PtNi<sub>4</sub>CuAl<sub>6</sub> (space group P4mm), neutral Pt-on-Al antisite (next to 6 Al, 2 Cu and 6 Ni), 24-atom cell, chemical potentials of the pure elements; r²SCAN; defect formation enthalpy ΔH<sub>f</sub>: 0.37 eV
Pb<sub>4</sub>CdTe<sub>5</sub> (space group C2/m), (100) face, film 11.6 angstroms in thickness; vdW-DF (remark: doubtful: it includes the strain energy of another functional's geometry); specific surface energy: 0.42 J m⁻²
Nb3IrPt2 (space group P4/mmm), (101) surface, 10.9 Å film; HSE; work function φ: 4.53 eV
chalcopyrite magnesium germanium phosphide, As-for-Ge substitution, 1 in every 8 substituted; TM (remark: doubtful: it includes the strain energy of another functional's geometry); substitutional energy: 1.49 eV